Simulation summary

According to DFT-PBEsol, randomly placed Ni vacancies in Ni3Al (Pm-3m) (12.0 per 100 lattice sites, or 16% of the Ni sites, begun with parallel moments) (remark: a cell changed shape, which a film might not allow) has a minimum interatomic distance r_min for Al-Al pairs of 2.80 Å, a minimum Al–Ni nearest-neighbor distance of 2.28 Å and a minimum interatomic distance r_min for Ni-Ni pairs of 2.33 Å.